Computed values

bixbyite In$_{2}$O$_{3}$, carbon at the indium position (C$_{In}$), C2-symmetry indium site, net defect charge +1, carbon relaxes away from the substitutional position, effectively an interstitial adjacent to a vacancy
functional: GGA-PBEsol
distance from C to O (the nearest O among the neighbors of C and of its starting site): 1.28 Å
distance from C to O (the 2nd nearest O among the neighbors of C and of its starting site): 1.31 Å
distance from C to O (the 3rd nearest O among the neighbors of C and of its starting site): 1.32 Å
distance from C to O (the 4th to 5th nearest O among the neighbors of C and of its starting site): 3.12 Å
distance from C to O (the 6th nearest O among the neighbors of C and of its starting site): 3.40 Å